Simulation summary

With r2SCAN meta-GGA, we obtain for RhBiBa$_2$O$_6$ [#225] an optical absorption per unit volume of a small spherical particle in water between 400 and 700 nm of 16 μm²/μm³ and an optical absorption per unit volume of a small spherical particle in water between 700 and 1350 nm of 1.9 μm²/μm³.
With r2SCAN meta-GGA, we obtain for Au$_4$AgY$_5$ [#123] an optical absorption per unit volume of a small spherical particle in water between 400 and 700 nm of 31 μm²/μm³ and an optical absorption per unit volume of a small spherical particle in water between 700 and 1350 nm of 6.4 μm²/μm³.
With r2SCAN meta-GGA, we obtain for Mg2Zn3Ga2 [C2/m] an optical absorption per unit volume of a small spherical particle in water between 400 and 700 nm of 6.8 μm²/μm³ and an optical absorption per unit volume of a small spherical particle in water between 700 and 1350 nm of 3.0 μm²/μm³.
Calculations on ZrAu2Al2 [P4/nmm] with r2SCAN meta-GGA yield an optical absorption per unit volume of a small spherical particle in water between 400 and 700 nm of 13 μm²/μm³ and an optical absorption per unit volume of a small spherical particle in water between 700 and 1350 nm of 7.0 μm²/μm³.
With r2SCAN meta-GGA, we obtain for Ga$_2$Ca$_6$N [#225] an optical absorption per unit volume of a small spherical particle in water between 400 and 700 nm of 21 μm²/μm³ and an optical absorption per unit volume of a small spherical particle in water between 700 and 1350 nm of 10 μm²/μm³.
With r2SCAN meta-GGA, we obtain for NiFe [#12] an optical absorption per unit volume of a small spherical particle in water between 400 and 700 nm of 14 μm²/μm³ and an optical absorption per unit volume of a small spherical particle in water between 700 and 1350 nm of 4.9 μm²/μm³.
With r2SCAN meta-GGA, we obtain for CrMo$_5$V$_4$ [#123] an optical absorption per unit volume of a small spherical particle in water between 400 and 700 nm of 9.7 μm²/μm³ and an optical absorption per unit volume of a small spherical particle in water between 700 and 1350 nm of 3.8 μm²/μm³.
With r2SCAN meta-GGA, we obtain for Ag$_5$TeO$_6$ [#12] an optical absorption per unit volume of a small spherical particle in water between 400 and 700 nm of 10 μm²/μm³ and an optical absorption per unit volume of a small spherical particle in water between 700 and 1350 nm of 14 μm²/μm³.
Calculations on AgLa$_5$ [#123] with r2SCAN meta-GGA yield an optical absorption per unit volume of a small spherical particle in water between 400 and 700 nm of 17 μm²/μm³ and an optical absorption per unit volume of a small spherical particle in water between 700 and 1350 nm of 4.3 μm²/μm³.
Calculations on AgCu$_2$Pd$_5$La$_2$ [#127] with r2SCAN meta-GGA yield an optical absorption per unit volume of a small spherical particle in water between 400 and 700 nm of 14 μm²/μm³ and an optical absorption per unit volume of a small spherical particle in water between 700 and 1350 nm of 5.3 μm²/μm³.
With r2SCAN meta-GGA, we obtain for Mg$_2$Ca$_2$Sr [#127] an optical absorption per unit volume of a small spherical particle in water between 400 and 700 nm of 46 μm²/μm³ and an optical absorption per unit volume of a small spherical particle in water between 700 and 1350 nm of 5.8 μm²/μm³.
With r2SCAN+rVV10, we obtain for MoVSe$_2$S$_2$ [#187] an optical absorption per unit volume of a small spherical particle in water between 400 and 700 nm of 6.7 μm²/μm³ and an optical absorption per unit volume of a small spherical particle in water between 700 and 1350 nm of 1.1 μm²/μm³.
With r2SCAN meta-GGA, we obtain for HfMn2B2 [I4/mmm] an optical absorption per unit volume of a small spherical particle in water between 400 and 700 nm of 9.7 μm²/μm³ and an optical absorption per unit volume of a small spherical particle in water between 700 and 1350 nm of 3.7 μm²/μm³.
With r2SCAN meta-GGA, we obtain for HfTiMoRh [P4mm] an optical absorption per unit volume of a small spherical particle in water between 400 and 700 nm of 13 μm²/μm³ and an optical absorption per unit volume of a small spherical particle in water between 700 and 1350 nm of 4.2 μm²/μm³.
With r2SCAN+rVV10, we obtain for Y4InAsTe2 [P2/m] an optical absorption per unit volume of a small spherical particle in water between 400 and 700 nm of 15 μm²/μm³ and an optical absorption per unit volume of a small spherical particle in water between 700 and 1350 nm of 9.3 μm²/μm³.
Calculations on RuNbAs [#189] with r2SCAN meta-GGA yield an optical absorption per unit volume of a small spherical particle in water between 400 and 700 nm of 10 μm²/μm³ and an optical absorption per unit volume of a small spherical particle in water between 700 and 1350 nm of 3.6 μm²/μm³.